Calculated properties

Ca2MnTa2O8 (C2/c), (110) surface, ending in CaO over O, from the bulk band edges
functional: HSE06
electron affinity: 0.07 eV

monoclinic HfO2 (P21/c), Hf-site Ta neighboring O-site S (Ta_Hf–S_O)
functional: HSE06
remark: the host may rearrange around S_O–Ta_Hf(+7); S_O–Ta_Hf(+7) may not be converged; S_O(+8) may not be converged; a level of S_O–Ta_Hf may be missing
binding energy (positive if they attract) (Fermi level at the host's own trapped hole's level): -1.79 eV